| compound | space group | case | method | remark | result | experimental value |
|---|---|---|---|---|---|---|
| CdTiSi2O7 | C2 | on the lattice of CdZrSi2O7 | r2SCAN meta-GGA | - | E_onset (α = 10 μm⁻¹) 3.241 eV; reflectance (589 nm) 12.64 %; n(589 nm) 2.104; extinction coefficient at 589 nm 0.000; n(193 nm) 1.790; extinction coefficient at 193 nm 0.755 | - |
| scheelite-type ZrSiO4 | - | at 8 gigapascals | r2SCAN meta-GGA | - | E_onset (α = 10 μm⁻¹) 5.064 eV; reflectance (589 nm) 12.11 %; n(589 nm) 2.067; extinction coefficient at 589 nm 0.000; n(193 nm) 2.674; extinction coefficient at 193 nm 0.403 | ZrSiO4 (zircon, I41/amd) at ambient pressure: refractive index = 1.923 (at 589 nm, approximate) |
| LuAlB2O6 | R-3 | +0.8% biaxial strain in the (0001) plane | DFT (PBEsol) | - | E_onset (α = 10 μm⁻¹) 6.160 eV; reflectance (589 nm) 9.736 %; n(589 nm) 1.907; extinction coefficient at 589 nm 0.000; n(193 nm) 2.561; extinction coefficient at 193 nm 0.213 | - |
| LaSiO | R-3m | - | GW (G0W0 from r2SCAN) | - | E_onset (α = 10 μm⁻¹) 1.957 eV; reflectance (589 nm) 31.90 %; n(589 nm) 3.501; extinction coefficient at 589 nm 0.550; n(193 nm) 1.861; extinction coefficient at 193 nm 1.580 | - |
| CsKTeF6 | P312 | - | r2SCAN meta-GGA | - | E_onset (α = 10 μm⁻¹) 4.647 eV; reflectance (589 nm) 4.696 %; n(589 nm) 1.553; extinction coefficient at 589 nm 0.000; n(193 nm) 1.344; extinction coefficient at 193 nm 0.001 | - |
| cubic antiperovskite Ca3GeO | Pm-3m | +2% biaxial strain in the (001) plane | HSE12s | - | E_onset (α = 10 μm⁻¹) 1.198 eV; reflectance (589 nm) 34.70 %; n(589 nm) 3.368; extinction coefficient at 589 nm 1.245; n(193 nm) 1.172; extinction coefficient at 193 nm 1.452 | - |
| BeMnS2 | I-42d | - | r2SCAN meta-GGA | - | E_onset (α = 10 μm⁻¹) 3.070 eV; reflectance (589 nm) 20.01 %; n(589 nm) 2.619; extinction coefficient at 589 nm 0.000; n(193 nm) 2.375; extinction coefficient at 193 nm 1.300 | - |
| Al7N2P5 | I-4m2 | on the lattice of Ga7N2P5 | HSE06 hybrid DFT | - | E_onset (α = 10 μm⁻¹) 3.393 eV; reflectance (589 nm) 23.77 %; n(589 nm) 2.901; n(193 nm) 2.402; extinction coefficient at 193 nm 2.999 | - |
| K2PdTe2 | Cmc21 | - | revPBE0 | - | E_onset (α = 10 μm⁻¹) 2.881 eV; n(589 nm) 2.698; n(193 nm) 1.693; extinction coefficient at 193 nm 1.446 | - |
| CuAlS2 | R3m | - | HSE06 hybrid DFT | - | E_onset (α = 10 μm⁻¹) 3.985 eV; reflectance (589 nm) 20.07 %; n(589 nm) 2.623; extinction coefficient at 589 nm 0.000; n(193 nm) 2.969; extinction coefficient at 193 nm 1.485 | CuAlS2 (chalcopyrite, I-42d): refractive index = 2.4 |
| RuO4 | C2/c | - | rev-vdW-DF2 | - | E_onset (α = 10 μm⁻¹) 2.546 eV; reflectance (589 nm) 26.15 %; n(589 nm) 3.093; extinction coefficient at 589 nm 0.000; n(193 nm) 1.760; extinction coefficient at 193 nm 0.795 | - |
| Sc6TeO12 | R-3 | at 4 gigapascals | DFT (PBEsol) | - | E_onset (α = 10 μm⁻¹) 4.690 eV; reflectance (589 nm) 15.35 %; n(589 nm) 2.288; extinction coefficient at 589 nm 0.000; n(193 nm) 2.670; extinction coefficient at 193 nm 1.238 | - |
| CuSbS2 | Pnma | at 3 gigapascals | HSE06 hybrid DFT | - | E_onset (α = 10 μm⁻¹) 2.408 eV; reflectance (589 nm) 34.49 %; n(589 nm) 3.844; extinction coefficient at 589 nm 0.081; n(193 nm) 2.145; extinction coefficient at 193 nm 1.764 | - |
| AgBGeO4 | I-4 | - | r2SCAN meta-GGA | - | E_onset (α = 10 μm⁻¹) 4.931 eV; reflectance (589 nm) 8.921 %; n(589 nm) 1.852; extinction coefficient at 589 nm 0.000; n(193 nm) 1.950; extinction coefficient at 193 nm 0.343 | - |
| NaCdF3 | Pm-3m | - | GW (G0W0 from r2SCAN) | - | E_onset (α = 10 μm⁻¹) 8.091 eV; reflectance (589 nm) 2.144 %; n(589 nm) 1.343; extinction coefficient at 589 nm 0.000; n(193 nm) 1.440; extinction coefficient at 193 nm 0.000 | - |
| ordered Si0.5Sn0.5 | P3m1 | - | B3LYP | doubtful: the result may have an error that comes from the set-up or the analysis | E_onset (α = 10 μm⁻¹) 2.578 eV; reflectance (589 nm) 36.55 %; n(589 nm) 4.056; extinction coefficient at 589 nm 0.065; n(193 nm) 1.088; extinction coefficient at 193 nm 2.957 | - |
| CdAlF5 | Immm | - | DFT (PBEsol) | - | E_onset (α = 10 μm⁻¹) 6.124 eV; reflectance (589 nm) 3.629 %; n(589 nm) 1.471; extinction coefficient at 589 nm 0.000; n(193 nm) 1.641; extinction coefficient at 193 nm 0.206 | - |
| trigonal Se | P3121 | +3% shear strain between [11-20] and [0001] | rev-vdW-DF2 | doubtful: it relaxed to a cell whose proportions differ from the given one's by over 8% | E_onset (α = 10 μm⁻¹) 1.089 eV; reflectance (589 nm) 56.60 %; n(589 nm) 5.955; extinction coefficient at 589 nm 2.552; n(193 nm) 1.368; extinction coefficient at 193 nm 1.264 | unstrained Se (trigonal, P3121): refractive index = 3 (middle principal value) |
| Cu2CdSiS4 | Pmn21 | at 7.5 GPa | HSE12 | - | E_onset (α = 10 μm⁻¹) 4.362 eV; reflectance (589 nm) 18.95 %; n(589 nm) 2.542; extinction coefficient at 589 nm 0.000; n(193 nm) 2.570; extinction coefficient at 193 nm 1.359 | - |
| CrSn2O6 | P42/mnm | under uniaxial strain of -2.4% in the [110] direction | LAK | - | E_onset (α = 10 μm⁻¹) 1.480 eV; reflectance (589 nm) 10.74 %; n(589 nm) 1.851; extinction coefficient at 589 nm 0.408; n(193 nm) 1.816; extinction coefficient at 193 nm 1.082 | - |
| Ti2PtNiSi2 | R3m | - | r2SCAN meta-GGA | - | E_onset (α = 10 μm⁻¹) 1.595 eV; reflectance (589 nm) 54.84 %; n(589 nm) 5.805; extinction coefficient at 589 nm 2.259; n(193 nm) 2.020; extinction coefficient at 193 nm 2.389 | - |
| MgPb3S2SeTe | I4mm | under uniaxial strain of -0.8% in the [110] direction | HSE06 hybrid DFT | - | E_onset (α = 10 μm⁻¹) 2.051 eV; reflectance (589 nm) 41.07 %; n(589 nm) 4.485; extinction coefficient at 589 nm 0.600; n(193 nm) 1.386; extinction coefficient at 193 nm 1.943 | - |
| In2TaNbO8 | P2 | - | mBJ | - | E_onset (α = 10 μm⁻¹) 4.824 eV; reflectance (589 nm) 11.86 %; n(589 nm) 2.050; extinction coefficient at 589 nm 0.000; n(193 nm) 2.375; extinction coefficient at 193 nm 0.946 | - |
| Sn3P4 | P-43m | - | DFT-LDA | - | E_onset (α = 10 μm⁻¹) 1.434 eV; reflectance (589 nm) 50.26 %; n(589 nm) 4.911; extinction coefficient at 589 nm 2.134; n(193 nm) 0.953; extinction coefficient at 193 nm 2.494 | - |